{"compound": "GaTi3Zr3Hf", "space_group": "No. 156", "method": "OFR2", "electronic density of states near the Fermi level (within about 0.4 eV) [states/eV per atom]": 1.052}
{"compound": "VNa3Te4", "space_group": "No. 215", "method": "PET-OMAD-S (machine-learned potential)", "compression modulus [GPa]": 6}
{"compound": "Mg2HfZrRh2Ga2", "space_group": "Fmm2", "method": "WC", "remark": "doubtful: it includes the strain energy of another functional's geometry", "formation energy from the elements [eV per atom]": -0.52}
{"compound": "Y4N2STeSe", "space_group": "P-1", "system": "P-1 order with 80% unlike pairs", "method": "r2SCAN meta-GGA", "cell volume per atom [A^3/atom]": 23.2}